compound	space group	functional	electronic density of states at the Fermi level N(E$_F$) [per eV per atom]
Ca$_4$Pd$_3$Bi$_8$	P-4m2	r2SCAN+rVV10	0.53
MgTi$_2$Pt$_3$	Cmmm	DFT-r2SCAN	0.54
Cu5AlSi	Cmcm	DFT-r2SCAN	0.23
HfBe$_5$	P6/mmm	DFT-r2SCAN	0.25
Yb$_4$Mn$_2$Sn$_5$	C2/m	DFT-r2SCAN	0.72
LaRhAs	P6$_3$/mmc	DFT-r2SCAN	0.79
MnP-type NiSi	Pnma	DFT-r2SCAN	0.25
Bi$_2$CdNpO$_8$	Cmmm	DFT-r2SCAN	0.14
Zr$_4$GeTe$_5$	C2/m	r2SCAN+rVV10	0.40
La2Ni5Pt5	Pmmm	DFT-r2SCAN	0.69
YRh$_2$Ir	R-3m	DFT-r2SCAN	0.91
TiPd4Au5	P-1	DFT-r2SCAN	0.50
HfCuIn	P6$_3$mc	DFT-r2SCAN	0.21
BaPd$_4$Ge	C2/m	DFT-r2SCAN	0.48
Mg$_2$CuGa$_2$	C2/m	DFT-r2SCAN	0.33
Y2SnGe	P21/m	DFT-r2SCAN	0.44
Ba6Ag2AuO	P21/c	DFT-r2SCAN	0.62
Ti3Zn2Sn	Cmmm	DFT-r2SCAN	0.24
TiBe2	Fd-3m	DFT-r2SCAN	0.34
Nb$_{12}$PdIn$_3$	Pmmm	DFT-r2SCAN	1.26
Ni7Ge8	P2/m	DFT-r2SCAN	0.33
rock-salt YTe	Fm-3m	r2SCAN+rVV10	0.56
Y$_6$SnBi$_2$Te$_3$	C2/m	r2SCAN+rVV10	0.31
TlCr2HfO8	P2/c	r2SCAN+U	0.075
Ba$_2$Ag$_6$Ga$_3$	P-62m	DFT-r2SCAN	0.65
TiCuGe$_2$	P4/nmm	DFT-r2SCAN	0.50
BaRhZn2	R-3m	DFT-r2SCAN	0.47
Pt$_5$InSi	P4/mmm	DFT-r2SCAN	0.42
YNiAl$_2$	Cmmm	DFT-r2SCAN	0.60
MgCoRhGa	F-43m	DFT-r2SCAN	0.26
TiTa$_6$Rh	Amm2	DFT-r2SCAN	0.88
Ba$_2$Ru$_3$O$_9$	I23	DFT-r2SCAN	0.12